Computed values

| compound | space group | system | theory | remark | surface formation energy [J/m2] |
|---|---|---|---|---|---|
| NbSiC2 | P63mc | (10-10) surface, film 13.7 angstroms in thickness | PBE | doubtful: it includes the strain energy of another functional's geometry | 1.4 |
| TaNbP2 | Cm | (010) surface, film 6.7 angstroms in thickness | r²SCAN+rVV10 | doubtful: it includes the strain energy of another functional's geometry | 3.0 |